First-principles data

fcc Fe (Fm-3m); r²SCAN (remark: not the ground state); magnetic moment: 2.84 μ_B/atom [observed: Fe (fcc, Fm-3m): saturation moment per atom = 2.5 μB (film, metastable fcc, epitaxial, high-spin, lattice constant 3.65 A)]
ordered AlSe₀.₇₅S₀.₂₅ (Cm, #8), neutral sulfur self-interstitial, supercell size: 32 atoms, reference: pure elements; rev-vdW-DF2; energy of formation: -1.08 eV
ordered Zr₀.₅Ti₀.₅C (R-3m, #166), (11-20) surface, 6.4 Å thick; PBE (remark: doubtful); D(E) averaged from about 0.2 eV below to about 0.2 eV above EF: 0.186 states/eV per atom
cuprite cuprous oxide, (111) surface, 7.3 Å thick; rigid-ion Morse (force field); specific surface energy: 0.73 J/m²